r²SCAN+rVV10 run on amorphous SiO2 surface bearing 4.1 OH groups per nm², reaction pyrrole → NC4H4* + H* (by N-H scission, opening one of the surface's Si-O bonds), supercell area of 1.45 nm² (remark: one patch of a glass that a learned potential made; the slab has a lower form) finished: H-O distance at the transition state (a bond that the reaction forms) = 1.17 Å, N-Si distance at the transition state (a bond that the reaction forms) = 1.99 Å, N-H distance at the transition state (a bond that the reaction breaks) = 1.31 Å, O-Si distance at the transition state (a bond that the reaction breaks) = 1.85 Å, lower bound on the transition state's imaginary frequency = 1038 cm-1